When kieserite-type MgH2SeO5 (space group C2/c) is calculated with PBE, the lattice parameter a is 6.995 angstrom, the b-axis lattice constant is 8.300 angstrom and the c-axis lattice parameter is 7.755 angstrom.